DFT results

Co (space group Fm-3m), Be on Co's site by RPBE => on-site magnetic moment of the solute -0.1 μB, ΔM_tot (defective minus pristine cell) -2.2 μB